Computed values

According to transition-state theory on HSE06-D3(BJ)//r2SCAN+rVV10, trimethylindium adsorbed on a full inhibitor layer of butanethiol (bound by BuSH + OH* → C4H9S* + H2O; 3.3 per nm²), less one molecule per cell, on amorphous HfO2 with 6.7 OH per 100 Å² of surface (lateral cell area 1.19 nm², under 10 Pa of gas) (remark: not checked against measurements; one patch of a glass that a learned potential made; with estimated vibrations) has a log10 of the equilibrium site occupancy (fraction of sites) by the intact molecule at 250 °C, neglecting reactions of -4.0. According to transition-state theory on rev-vdW-DF2//r2SCAN+rVV10, the reaction CoCp2 → C10H9Co* + H* (by C-H scission, with the H going to the surface's N; CoCp2 = bis(cyclopentadienyl)cobalt) on bare TiN(100) (1.16 nm² cell, gas at 10 Pa) (remark: this method missed its lab check on sticking probabilities; the product can fall back, so it assumes a further step that takes 1 s; with estimated vibrations) has a log10 of the net rate per site in s⁻¹ at 150 °C, ignoring competing reactions of -15.9, a log10 of the net rate per site in s⁻¹ at 250 °C, ignoring competing reactions of -15.4, a log10 of the net rate per site in s⁻¹ at 350 °C, ignoring competing reactions of -15.1 and a log10 of the net rate per site in s⁻¹ at 450 °C, ignoring competing reactions of -14.8.